Calculated properties

crystal; symmetry; system; theory; result
Ag2 Be1 Sn1 Te4; Ama2, no. 40; -; HSE06; calculated minimum direct band gap 0.589 eV
Ca1 Cd1 Cu4 O6; Pmm2, no. 25; +0.5% biaxial strain in the (001) plane; vdW-DF-cx; calculated energy band gap 0.00 eV